Calculated properties

With binary-encounter-Bethe (BEB) theory on G0W0 levels//ωB97X-D3(BJ), we obtain for gaseous ZnMe(CH2Ph) (name: (benzyl)(methyl)zinc) (remark: not checked against measurements) an electron-impact ionization rate coefficient (Maxwellian electrons, kT = 2 eV) of 9.5e-16 m³/s, an electron-impact ionization rate coefficient (Maxwellian electrons, kT = 3 eV) of 6.3e-15 m³/s, an electron-impact ionization rate coefficient (Maxwellian electrons, kT = 5 eV) of 3.6e-14 m³/s and an electron-impact ionization rate coefficient (Maxwellian electrons, kT = 10 eV) of 1.7e-13 m³/s.
Calculations on gaseous Pt(NH2)(acac) (name: (acetylacetonato)(amido)platinum) with binary-encounter-Bethe (BEB) theory on Hartree-Fock orbitals with an ωB97M-V threshold (remark: not checked against measurements) yield an electron-impact ionization rate coefficient (Maxwellian electrons, kT = 2 eV) of 7.3e-16 m³/s, an electron-impact ionization rate coefficient (Maxwellian electrons, kT = 3 eV) of 4.9e-15 m³/s, an electron-impact ionization rate coefficient (Maxwellian electrons, kT = 5 eV) of 2.9e-14 m³/s and an electron-impact ionization rate coefficient (Maxwellian electrons, kT = 10 eV) of 1.5e-13 m³/s.
With binary-encounter-Bethe (BEB) theory on G0W0 levels//ωB97X-D3(BJ), we obtain for gaseous InH(NEtMe) (name: (ethylmethylamido)hydridoindium) (remark: not checked against measurements) an electron-impact ionization rate coefficient (Maxwellian electrons, kT = 2 eV) of 9.3e-16 m³/s, an electron-impact ionization rate coefficient (Maxwellian electrons, kT = 3 eV) of 5.4e-15 m³/s, an electron-impact ionization rate coefficient (Maxwellian electrons, kT = 5 eV) of 2.8e-14 m³/s and an electron-impact ionization rate coefficient (Maxwellian electrons, kT = 10 eV) of 1.3e-13 m³/s.
Calculations on gaseous GeHF2Cl (name: chlorodifluorogermane) with binary-encounter-Bethe (BEB) theory on G0W0 levels//ωB97X-D3(BJ) (remark: not checked against measurements) yield an electron-impact ionization rate coefficient (Maxwellian electrons, kT = 2 eV) of 5.7e-17 m³/s, an electron-impact ionization rate coefficient (Maxwellian electrons, kT = 3 eV) of 7.4e-16 m³/s, an electron-impact ionization rate coefficient (Maxwellian electrons, kT = 5 eV) of 6.8e-15 m³/s and an electron-impact ionization rate coefficient (Maxwellian electrons, kT = 10 eV) of 4.5e-14 m³/s.
With binary-encounter-Bethe (BEB) theory on G0W0 levels//ωB97X-D3(BJ), we obtain for gaseous AlH3(SMe2) (name: (dimethyl sulfide)trihydridoaluminium) (remark: not checked against measurements) an electron-impact ionization rate coefficient (Maxwellian electrons, kT = 2 eV) of 4.4e-16 m³/s, an electron-impact ionization rate coefficient (Maxwellian electrons, kT = 3 eV) of 3.6e-15 m³/s, an electron-impact ionization rate coefficient (Maxwellian electrons, kT = 5 eV) of 2.3e-14 m³/s and an electron-impact ionization rate coefficient (Maxwellian electrons, kT = 10 eV) of 1.1e-13 m³/s.
With binary-encounter-Bethe (BEB) theory on G0W0 levels//ωB97X-D3(BJ), we obtain for gaseous tBuNH2 (name: tert-butylamine) (remark: not checked against measurements) an electron-impact ionization rate coefficient (Maxwellian electrons, kT = 2 eV) of 2.6e-16 m³/s, an electron-impact ionization rate coefficient (Maxwellian electrons, kT = 3 eV) of 2.3e-15 m³/s, an electron-impact ionization rate coefficient (Maxwellian electrons, kT = 5 eV) of 1.7e-14 m³/s and an electron-impact ionization rate coefficient (Maxwellian electrons, kT = 10 eV) of 9.5e-14 m³/s.
Calculations on gaseous PtO3 (name: platinum trioxide) with binary-encounter-Bethe (BEB) theory on Hartree-Fock orbitals with an ωB97M-V threshold (remark: not checked against measurements; its ionization threshold is unsure) yield an electron-impact ionization rate coefficient (Maxwellian electrons, kT = 2 eV) of 7.5e-17 m³/s and an electron-impact ionization rate coefficient (Maxwellian electrons, kT = 3 eV) of 7.6e-16 m³/s.
With binary-encounter-Bethe (BEB) theory on G0W0 levels//ωB97X-D3(BJ), we obtain for gaseous TaCl4(OSiH3) (name: tetrachloro(siloxo)tantalum) (remark: not checked against measurements) an electron-impact ionization rate coefficient (Maxwellian electrons, kT = 2 eV) of 4e-16 m³/s, an electron-impact ionization rate coefficient (Maxwellian electrons, kT = 3 eV) of 4.1e-15 m³/s, an electron-impact ionization rate coefficient (Maxwellian electrons, kT = 5 eV) of 3e-14 m³/s and an electron-impact ionization rate coefficient (Maxwellian electrons, kT = 10 eV) of 1.6e-13 m³/s.
With binary-encounter-Bethe (BEB) theory on G0W0 levels//ωB97X-D3(BJ), we obtain for gaseous Ru(dmpd) (name: (2,4-dimethylpentadienyl)ruthenium) (remark: not checked against measurements) an electron-impact ionization rate coefficient (Maxwellian electrons, kT = 2 eV) of 2.8e-15 m³/s, an electron-impact ionization rate coefficient (Maxwellian electrons, kT = 3 eV) of 1.3e-14 m³/s, an electron-impact ionization rate coefficient (Maxwellian electrons, kT = 5 eV) of 5.9e-14 m³/s and an electron-impact ionization rate coefficient (Maxwellian electrons, kT = 10 eV) of 2.4e-13 m³/s.
With binary-encounter-Bethe (BEB) theory on G0W0 levels//ωB97X-D3(BJ), we obtain for gaseous V(OMe)4 (name: tetramethoxovanadium) (remark: not checked against measurements) an electron-impact ionization rate coefficient (Maxwellian electrons, kT = 2 eV) of 4.8e-16 m³/s, an electron-impact ionization rate coefficient (Maxwellian electrons, kT = 3 eV) of 4e-15 m³/s, an electron-impact ionization rate coefficient (Maxwellian electrons, kT = 5 eV) of 2.7e-14 m³/s and an electron-impact ionization rate coefficient (Maxwellian electrons, kT = 10 eV) of 1.5e-13 m³/s.
With binary-encounter-Bethe (BEB) theory on G0W0 levels//ωB97X-D3(BJ), we obtain for gaseous SnH2(vinyl) (name: dihydrido(vinyl)tin) (remark: not checked against measurements) an electron-impact ionization rate coefficient (Maxwellian electrons, kT = 2 eV) of 5.8e-16 m³/s, an electron-impact ionization rate coefficient (Maxwellian electrons, kT = 3 eV) of 3.7e-15 m³/s, an electron-impact ionization rate coefficient (Maxwellian electrons, kT = 5 eV) of 2e-14 m³/s and an electron-impact ionization rate coefficient (Maxwellian electrons, kT = 10 eV) of 8.9e-14 m³/s.
Calculations on gaseous LuI2 (name: lutetium diiodide) with binary-encounter-Bethe (BEB) theory on G0W0 levels//ωB97X-D3(BJ) (remark: not checked against measurements) yield an electron-impact ionization rate coefficient (Maxwellian electrons, kT = 2 eV) of 1.2e-15 m³/s, an electron-impact ionization rate coefficient (Maxwellian electrons, kT = 3 eV) of 7.5e-15 m³/s, an electron-impact ionization rate coefficient (Maxwellian electrons, kT = 5 eV) of 3.8e-14 m³/s and an electron-impact ionization rate coefficient (Maxwellian electrons, kT = 10 eV) of 1.5e-13 m³/s.